Computed values

formula; symmetry; system; method; remark; result
monoclinic FeNb2S6; C2/m; -; rVV10; -; volume per atom 19.6 Å^3/atom
Ta5W4Ru; -; (110) film, about 9 Å thick, with Co for the outermost Ru; DFT-HSE06; -; vacuum work function 4.85 eV
triclinic CoPd2Ge5Sb3; P1; -; DFT-PBEsol; -; enthalpy of formation -0.09 eV/atom
TiTaMo3; Fmm2; -; r2SCAN+SOC; -; N(E) within ~0.2 eV of EF 0.887 states/eV per atom
cubic antiperovskite Ca3GeO; Pm-3m; Na substituting for Ca, 1 in 24; PET-OMat-S+D3(BJ) (machine-learned potential); doubtful: the cell's symmetry or starting geometry may have kept it from a lower structure; ΔE_sub 0.86 eV
monoclinic Zn3SSe2; Cc; -; DFT-r2SCAN; -; volume per atom 21.6 Å^3/atom
orthorhombic Zr4PN2; Cmcm; neutral V_{P} defect, 28-atom cell, chemical potentials of the pure elements; BEEF-vdW; doubtful: it includes the strain energy of another functional's geometry; formation enthalpy 3.11 eV
orthorhombic TiRh2; Cmmm; (100)-oriented surface, film thickness 7.6 Å; DFT-r2SCAN; -; "mean nearest-neighbour distance 2.585 Å; film thickness (nucleus to nucleus) 5.820 Å; shortest interatomic contact 2.563 Å"